DFT results

With RPA@PBEsol//r2SCAN+rVV10, we obtain for AlMe2Cl adsorbed on bare 4H-SiC(11-20) (intact molecule, surface coverage 0.93 nm^-2) (remark: not checked against measurements; counts from the monomer, though the vapour can be largely dimers) an adsorption energy, negative when adsorption is favourable of -3.08 eV.
With HSE06-D3//r2SCAN+rVV10, we obtain for monatomic F adsorbed on bare (100)-oriented silicon with p(2×2) dimer buckling (areal density of adsorbates: 0.85 nm⁻²) (remark: the same calculation in r2SCAN+rVV10 missed its lab check) an adsorption energy, negative when adsorption is favourable of -5.44 eV and an adsorption energy referenced to half a gas-phase F2 molecule of -4.66 eV.
With optB88-vdW//rev-vdW-DF2, we obtain for SiH2I2 adsorbed on Si-terminated TaSi2(10-12) (remark: the same calculation in rev-vdW-DF2 missed its lab check; some starts fell apart, so it may be short-lived) a surface binding energy of the adsorbate, E_b (negative if bound) of -1.14 eV and a ΔE_f (vs. HI(g), SiH4(g), H2(g)) of -2.51 eV.
Calculations on MoO2Cl2 on hydroxylated wurtzite ZnO (10-10) with 3.0 on-top OH, 3.0 bridging OH and 3.0 co-adsorbed H2O molecules per nm² (intact molecule, surface coverage 0.75 nm^-2) with rev-vdW-DF2//r2SCAN+rVV10 (remark: not checked against measurements; at best metastable, as a reacted form is lower in r2SCAN+rVV10; a bond of the surface opens) yield an adsorption energy, negative when adsorption is favourable of -1.02 eV.
Calculations on NH3 adsorbed on α-cristobalite SiO2(101) with 2.4 –OSi(CH3)3 and 2.4 –OH per nm² (intact molecule, surface coverage 0.61 nm^-2) with RPA+rSE@PBEsol//r2SCAN+rVV10 (remark: not checked against measurements; one of several forms of this termination) yield an adsorption energy, negative when adsorption is favourable of -0.71 eV.
Calculations on Mo(C6H6)2 adsorbed on the Mo(110) surface precovered with 9.1 × 10^14 NH/cm² (lateral cell area: 1.75 nm²) with r2SCAN+rVV10//rev-vdW-DF2 (remark: the same calculation in rev-vdW-DF2 missed its lab check on clean surfaces; the layer rearranges into a higher form than its reference, and a lower one may exist) yield a surface binding energy of the adsorbate, E_b (negative if bound) of -1.71 eV and a ΔE_ads relative to the clean surface (positive = weaker adsorption) of 0.56 eV.
Calculations on CHF3 adsorbed on the bare (0001) facet of Ru (intact molecule, surface coverage 0.99 nm^-2) with vdW-DF2 (remark: the same calculation in r2SCAN+rVV10 missed its lab check) yield an adsorption energy, negative when adsorption is favourable of -0.18 eV.
With ωB97M-V//r2SCAN+rVV10, we obtain for benzene adsorbed on Si0.5Ge0.5(100)-(2×1), with one H on each dimer atom (intact molecule, surface coverage 0.82 nm^-2) (remark: not checked against measurements; one random arrangement of the alloy) an adsorption energy, negative when adsorption is favourable of -0.35 eV.
Calculations on HCl* on Al-terminated θ-CuAl2(001) with 13.7 O* per nm² already present (lateral cell area: 1.46 nm²) with RPBE//rev-vdW-DF2 (remark: the same calculation in rev-vdW-DF2 missed its lab check on clean surfaces; the surface itself rearranges; the layer rearranges into a lower form than its reference; an adsorbed state may be short-lived; the layer has a lower arrangement that the search missed; may include a further rebuilding of the surface) yield a surface binding energy of the adsorbate, E_b (negative if bound) of 0.74 eV.
Calculations on C2H6 adsorbed on Al-terminated RuAl(100) with optB88-vdW//rev-vdW-DF2 (remark: the same calculation in rev-vdW-DF2 missed its lab check) yield a surface binding energy of the adsorbate, E_b (negative if bound) of -0.25 eV and a formation energy referenced to gas-phase CH4 and H2 of 0.46 eV.
Calculations on SiH4 on the (111) surface of rhodium precovered with 9.9 silicon atoms per nm² (lateral cell area: 1.01 nm²) with optB88-vdW//rev-vdW-DF2 (remark: the same calculation in rev-vdW-DF2 missed its lab check on clean surfaces) yield a surface binding energy of the adsorbate, E_b (negative if bound) of -0.29 eV.
With r2SCAN+rVV10//rev-vdW-DF2, we obtain for CH3C(CH2)CH3 on Al/Ni-terminated NiAl(110) (remark: the same calculation in rev-vdW-DF2 missed its lab check) a surface binding energy of the adsorbate, E_b (negative if bound) of -0.55 eV and a formation energy referenced to gas-phase CH4 and H2 of 3.15 eV.
Calculations on SiMe3Cl adsorbed on hydroxylated monoclinic HfO2(-111), with 2.3 terminal OH, 2.3 bridging OH and 2.3 H2O per nm² (intact molecule, surface coverage 0.76 nm^-2) with r2SCAN+rVV10 (remark: not checked against measurements) yield an adsorption energy, negative when adsorption is favourable of -0.68 eV.
With ωB97M-V//r2SCAN+rVV10, we obtain for HfCp2Cl2 adsorbed on hydroxylated α-Al2O3(0001), with 15.3 bridging OH per nm² (intact molecule, surface coverage 0.73 nm^-2) (remark: not checked against measurements) an adsorption energy, negative when adsorption is favourable of -1.08 eV.
With RPBE-D3//r2SCAN+rVV10, we obtain for pyridine adsorbed on bare Ge(100), with buckled dimers (p(2×2)) (coverage 0.78 per nm², intact) (remark: the same calculation in r2SCAN+rVV10 missed its lab check) an adsorption energy, negative when adsorption is favourable of -1.13 eV.
Calculations on atomic O adsorbed on bare Ir(111) (coverage 0.98 per nm²) with rev-vdW-DF2 (remark: the same calculation in r2SCAN+rVV10 missed its lab check) yield an adsorption energy, negative when adsorption is favourable of -4.98 eV and an adsorption energy referenced to half a gas-phase O2 molecule of -1.89 eV.